DFT results

| formula | case | functional | remark | core-level Al 2p3/2 binding-energy shift (relative to Al bonded to 3 Cl in gaseous AlCl3) [eV] |
|---|---|---|---|---|
| hydroxylated α-Al2O3 (0001) facet with bridge-bonded OH at a surface concentration of 15.3/nm² | Al atom (bonded to 3 Cl, and to O of the surface) of intact adsorbed AlCl3, at a coverage of 0.73/nm² | PBEsol ΔSCF on r²SCAN+rVV10 geometries | not checked against measurements | -3.02 |